DFT results

palladium monoselenide (PdSe) in P-3m1, Au(Pd), substitution level 1/18 | DFT (PBE) | lattice constant a: 3.895 Å | lattice constant c: 5.752 Å | mean distance from the doped site to its 8 nearest neighbours: 2.773 Å | change in volume per atom: 0.848 %
Zr2N in P42/mnm, O substituting for N, 1 in 8 | r2SCAN meta-GGA | lattice constant a: 5.414 Å | lattice constant c: 3.302 Å | mean distance from the doped site to its 6 nearest neighbours: 2.289 Å | change in volume per atom: -0.150 %
ThCu2 in P6/mmm, Co substituting for Cu, 8.33% Co | r2SCAN meta-GGA | lattice constant a: 4.311 Å | lattice constant c: 3.566 Å | mean distance from the doped site to its 3 nearest neighbours: 2.545 Å | change in volume per atom: -0.200 %
Ge2N8Si3Sn in C2, Ga(Si) (site 2 of 2), substitution level 1/6 | r2SCAN meta-GGA | lattice constant a: 9.545 Å | lattice constant b: 6.825 Å | lattice constant c: 6.746 Å | mean distance from the doped site to its 4 nearest neighbours: 1.914 Å | change in volume per atom: 2.276 %
AlAsInSb in R3m | DFT (PBEsol) | lattice constant a: 4.305 Å | lattice constant c: 21.34 Å
WC-type NbN in P-6m2, V substituting for Nb, 1 in 18 | DFT (PBEsol) | lattice constant a: 2.924 Å | lattice constant c: 2.845 Å | mean distance from the doped site to its 6 nearest neighbours: 2.174 Å | change in volume per atom: -1.058 %
zinc aluminum sulfide (ZnAl2S4) in I-4, Ge(Al) (site 1 of 2), x_Ge = 25% | r2SCAN meta-GGA | lattice constant a: 5.366 Å | lattice constant c: 10.39 Å | mean distance from the doped site to its 4 nearest neighbours: 2.400 Å | change in volume per atom: 2.720 %
inverse spinel magnesium gallium oxide in Imma, In(Ga) (4-fold site), substitution level 1/16 | r2SCAN meta-GGA | lattice constant a: 5.846 Å | lattice constant b: 5.925 Å | lattice constant c: 8.282 Å | mean distance from the doped site to its 4 nearest neighbours: 2.040 Å | change in volume per atom: 1.506 %
AsGaInSb in Pm | DFT (PBEsol) | lattice constant a: 6.089 Å | lattice constant b: 4.306 Å | lattice constant c: 8.652 Å | β of the conventional cell: 90.04 °
OPaS in F-43m | r2SCAN meta-GGA | lattice constant a: 6.028 Å | density: 8.465 g/cm³ | mean distance to the nearest neighbour: 2.610 Å | shortest distance between two atoms: 2.610 Å [experimental value: OPaS (P4/nmm): density 9.44 g/cm³ (X-ray)]
S2Te2VW in P3m1, Bi(Te) (next to 3 V), substitution level 1/8 | PBE+D3(BJ) | lattice constant a: 3.317 Å | lattice constant c: 12.73 Å | mean distance from the doped site to its 3 nearest neighbours: 2.928 Å | change in volume per atom: 0.528 %
molybdenum vanadium telluride MoVTe4 in Pmma | rev-vdW-DF2 | lattice constant a: 13.54 Å | lattice constant b: 3.560 Å | lattice constant c: 6.177 Å | density: 7.329 g/cm³ | mean distance to the nearest neighbour: 2.692 Å | mean spacing of the layers: 6.771 Å
ordered SnS1.5Se0.5 in R-3m, Bi(Se), substitution level 1/4 | DFT (PBEsol) | lattice constant a: 7.460 Å | lattice constant c: 17.94 Å | mean distance from the doped site to its 3 nearest neighbours: 3.091 Å | change in volume per atom: 0.152 %
scandium aluminum indium oxide ScAl2InO6 in R3 | r2SCAN meta-GGA | lattice constant a: 5.110 Å | lattice constant c: 13.24 Å
ordered Ta0.75Nb0.25S2 in C2/m | PBE+D3(BJ) | lattice constant a: 23.86 Å | lattice constant b: 3.329 Å | lattice constant c: 5.762 Å
BrClLi6O2 in P4/mmm | DFT (PBE) | lattice constant a: 3.936 Å | lattice constant c: 7.876 Å